{"formula": "SbSeCl", "sg": "P3m1", "case": "atomically thin sheet, 3 layers", "xc": "r²SCAN", "remark": "doubtful", "ionization potential (IP) [eV]": 4.42}
{"formula": "In2HfCl2Br4(001) slab", "sg": "C2/m", "case": "11.9 Å film", "xc": "optB88-vdW", "ionization potential (IP) [eV]": 6.76}
{"formula": "AuCuF6(11-20) slab", "sg": "R-3", "case": "10.6 Å film", "xc": "LAK", "ionization potential (IP) [eV]": 8.89}
{"formula": "AgInP2Se6", "sg": "P-31c", "case": "atomically thin sheet, 2 layers", "xc": "rVV10", "ionization potential (IP) [eV]": 5.53}
{"formula": "Al2PAs(100) slab", "sg": "Pca21", "case": "6.8 Å film", "xc": "SCAN", "ionization potential (IP) [eV]": 5.91}
{"formula": "Ac2SiBr2", "case": "atomically thin sheet", "xc": "r²SCAN", "ionization potential (IP) [eV]": 4.75}
{"formula": "Cd3S2Se(10-10) slab", "sg": "P63mc", "case": "10.9 Å film", "xc": "HSE12s", "ionization potential (IP) [eV]": 6.36}
{"formula": "K3InBr4(100) slab", "sg": "I4/mmm", "case": "13.1 Å film", "xc": "r²SCAN", "ionization potential (IP) [eV]": 4.74}
{"formula": "CsTiSeS2(110) slab", "sg": "P-1", "case": "10.3 Å film", "xc": "HSEsol", "ionization potential (IP) [eV]": 4.48}
{"formula": "Mg2Pb3S3Se2(11-20) slab", "sg": "R-3m", "case": "4.0 Å film", "xc": "HSE06", "ionization potential (IP) [eV]": 5.78}
{"formula": "Cu2ZrSSeTe", "sg": "C2/m", "case": "(001) surface, 14.0 Å film", "xc": "PBEsol", "ionization potential (IP) [eV]": 4.16}
{"formula": "MgGa2Te4(101) slab", "sg": "I-42m", "case": "21.4 Å film", "xc": "PBEsol", "ionization potential (IP) [eV]": 5.24}
{"formula": "MoTlOI4", "sg": "C2", "case": "atomically thin sheet, 3 layers", "xc": "TASK", "remark": "not the ground state", "ionization potential (IP) [eV]": 5.66}
{"formula": "CdHg2ZnS4(11-20) slab", "sg": "P3m1", "case": "4.0 Å film", "xc": "r²SCAN", "ionization potential (IP) [eV]": 6.01}
{"formula": "Cd5S2Se3(100) slab", "sg": "I-4m2", "case": "6.3 Å film", "xc": "r2SCAN+D3(BJ)", "ionization potential (IP) [eV]": 5.87}
{"formula": "SnGeS2Se2", "sg": "P21/m", "case": "atomically thin sheet, 2 layers", "xc": "rev-vdW-DF2", "ionization potential (IP) [eV]": 5.95}